{"formula": "(110)-oriented TiNb2Sn surface", "sg": "F-43m, no. 216", "case": "d_slab = 9.3 Å", "xc": "WC", "remark": "doubtful: it includes the strain energy of another functional's geometry", "γ_surf [J/m²]": 1.92}
{"formula": "(100)-oriented BaI4 surface", "sg": "P-1, no. 2", "case": "d_slab = 11.5 Å", "xc": "HSE12", "calculated E_gap [eV]": 2.40}
{"formula": "V5Pd7", "sg": "C2/m, no. 12", "xc": "PET-OMat-S (machine-learned potential)", "E_form [eV per atom]": -0.22}
{"formula": "(100)-oriented BaMgPF surface", "sg": "P4/nmm, no. 129", "case": "d_slab = 8.6 Å", "xc": "vdW-DF-C09", "IP [eV]": 3.40}
{"formula": "Ag2CuPO4", "sg": "P1, no. 1", "case": "neutral vacancy on the Ag sublattice (V_Ag) (5-fold site), supercell of 32 atoms", "xc": "r2SCAN meta-GGA", "calculated widest gap in the density of states around E_F [eV]": 0.362, "calculated energy separation between the highest filled and lowest empty states [eV]": 0.000}
{"formula": "BaAgCuSeS", "sg": "C2/m", "xc": "r2SCAN+SOC", "atomic volume [A^3/atom]": 23.3}
{"formula": "(100)-oriented Zr2Co2Al surface", "sg": "P4/mbm, no. 127", "case": "d_slab = 13.7 Å", "xc": "DFT (PBEsol)", "work function φ [eV]": 3.61}
{"formula": "(10-10)-oriented D019 Ti3Sn surface", "sg": "P63/mmc, no. 194", "case": "d_slab = 10.1 Å", "xc": "HSEsol", "calculated E_gap [eV]": 0.00}
{"formula": "(0001)-oriented CaMg3Cu3 surface", "sg": "P63/m, no. 176", "case": "d_slab = 10.6 Å", "xc": "r2SCAN+D3(BJ)-ATM", "γ_surf [J/m²]": 1.05}
{"formula": "CaYO2Cl", "sg": "C2/m, no. 12", "case": "I dopant on a Cl site (I_Cl), 1/6 substitution", "xc": "HISS", "calculated widest gap in the density of states around E_F [eV]": 6.223, "calculated energy separation between the highest filled and lowest empty states [eV]": 6.223}
{"formula": "In3GaSe3S", "sg": "Pmc21, no. 26", "xc": "r2SCAN+D4", "m_e* [m_0]": 0.14}
{"formula": "cubic perovskite strontium metasilicate", "case": "In dopant on a Sr site (In_Sr), 1/8 substitution", "xc": "r2SCAN meta-GGA", "net magnetic moment of the simulation cell (spin only) [μ_B]": 1, "largest local magnetic moment (spin contribution) [μ_B]": 0.471}